Simulation summary

When monoclinic copper ruthenium oxide CuRuO$_{5}$ [P2$_{1}$/c] is calculated with r2SCAN+rVV10, the maximum on-site magnetic moment is 0.25 μB, the μ$_{0M}$ is 0.00 T and the energetic preference for ferromagnetism over the lowest-lying alternative ordering is -7 meV per magnetic atom.

We ran r2SCAN+U on Cu2SnO4 [I41/amd] and found that its maximum on-site magnetic moment is 0.71 μB, its μ$_{0M}$ is 0.00 T and its energetic preference for ferromagnetism over the lowest-lying alternative ordering is -15 meV per magnetic atom.

We ran r2SCAN+U on monoclinic iron(II,III) oxide [P2$_{1}$/m] and found that its maximum on-site magnetic moment is 3.96 μB, its μ$_{0M}$ is 0.00 T and its energetic preference for ferromagnetism over the lowest-lying alternative ordering is -171 meV per magnetic atom. In the lab, Fe3O4 (Fd-3m) shows an ordered moment of 3.82 μB (for Fe, A site, polarized neutron diffraction) and a saturation magnetisation of 0.603 T (bulk value).

When monoclinic ruthenium iridium oxide Ru$_{2}$IrO$_{7}$ [P2$_{1}$/c] is calculated with r2SCAN+rVV10, the maximum on-site magnetic moment is 0.94 μB, the μ$_{0M}$ is 0.00 T, the absolute value of the spin polarization at E$_{F}$ is 0.00 % and the energetic preference for ferromagnetism over the lowest-lying alternative ordering is -87 meV per magnetic atom.

When monoclinic GeIrO$_{4}$ [P2/c] is calculated with DFT-r2SCAN, the maximum on-site magnetic moment is 0.37 μB, the μ$_{0M}$ is 0.00 T and the energetic preference for ferromagnetism over the lowest-lying alternative ordering is -19 meV per magnetic atom.

We ran DFT-r2SCAN on tetragonal Sr-Cr-Ga compound SrCr$_{3}$Ga$_{5}$ [P4/nmm] (remark: the magnetic order is undecided) and found that its maximum on-site magnetic moment is 3.18 μB, its μ$_{0M}$ is 0.00 T and its absolute value of the spin polarization at E$_{F}$ is 0.00 %.

When tetragonal manganese iridium oxide MnIrO$_{4}$ [I4$_{1}$md] is calculated with r2SCAN+U (remark: the magnetic order is undecided), the maximum on-site magnetic moment is 2.88 μB, the μ$_{0M}$ is 0.39 T, the absolute value of the spin polarization at E$_{F}$ is 47 % and the energetic preference for ferromagnetism over the lowest-lying alternative ordering is 1.6 meV per magnetic atom.

We ran r2SCAN+U+rVV10 on triclinic Co$_{3}$O$_{2}$(TeO$_{3}$) [P$\bar{1}$] and found that its maximum on-site magnetic moment is 2.59 μB, its μ$_{0M}$ is 0.08 T and its energetic preference for ferromagnetism over the lowest-lying alternative ordering is -47 meV per magnetic atom.

We ran r2SCAN+rVV10 on CoTiW2S6 [P3m1] and found that its maximum on-site magnetic moment is 1.41 μB, its μ$_{0M}$ is 0.00 T, its absolute value of the spin polarization at E$_{F}$ is 0.00 % and its energetic preference for ferromagnetism over the lowest-lying alternative ordering is -58 meV per magnetic atom.

When monoclinic Ni-Pd compound Ni$_{2}$Pd$_{3}$ [C2/m] is calculated with DFT-r2SCAN, the maximum on-site magnetic moment is 1.05 μB, the μ$_{0M}$ is 0.48 T, the absolute value of the spin polarization at E$_{F}$ is 72 % and the energetic preference for ferromagnetism over the lowest-lying alternative ordering is 47 meV per magnetic atom.

When rhombohedral Y$_{4}$FeAs$_{4}$O [R$\bar{3}$m] is calculated with r2SCAN+rVV10 (remark: the magnetic order is undecided), the maximum on-site magnetic moment is 0.96 μB, the μ$_{0M}$ is 0.00 T, the absolute value of the spin polarization at E$_{F}$ is 0.00 % and the energetic preference for ferromagnetism over the lowest-lying alternative ordering is -2 meV per magnetic atom.

We ran DFT-r2SCAN on orthorhombic Mn-Al compound MnAl$_{4}$ [Cmcm] and found that its maximum on-site magnetic moment is 2.58 μB, its μ$_{0M}$ is 0.00 T and its absolute value of the spin polarization at E$_{F}$ is 0.00 %.

We ran r2SCAN+rVV10 on monoclinic aluminum tungsten oxide AlWO$_{5}$ [P2$_{1}$] (remark: the magnetic order is undecided) and found that its maximum on-site magnetic moment is 0.57 μB, its μ$_{0M}$ is 0.08 T and its energetic preference for ferromagnetism over the lowest-lying alternative ordering is 0.0 meV per magnetic atom.

When tetragonal chromium gallium silicide Cr$_{2}$Ga$_{3}$Si [P4mm] is calculated with DFT-r2SCAN, the maximum on-site magnetic moment is 2.53 μB, the μ$_{0M}$ is 0.00 T, the absolute value of the spin polarization at E$_{F}$ is 0.00 % and the energetic preference for ferromagnetism over the lowest-lying alternative ordering is -23 meV per magnetic atom.

When NiAs-type chromium monotelluride [P6$_{3}$/mmc] is calculated with DFT-r2SCAN, the maximum on-site magnetic moment is 3.86 μB, the μ$_{0M}$ is 0.98 T, the absolute value of the spin polarization at E$_{F}$ is 100 % and the energetic preference for ferromagnetism over the lowest-lying alternative ordering is 89.2 meV per magnetic atom. As measured, CrTe (P63/mmc) has an ordered moment of 2.45 μB (NiAs type, for Cr) and a saturation magnetisation of 0.31 T (NiAs type, 293 K).

We ran DFT-r2SCAN on rock-salt nickel oxide and found that its maximum on-site magnetic moment is 1.57 μB, its μ$_{0M}$ is 0.00 T and its energetic preference for ferromagnetism over the lowest-lying alternative ordering is -168 meV per magnetic atom. In experiments on it, the ordered moment is 2 μB (rock salt, for Ni).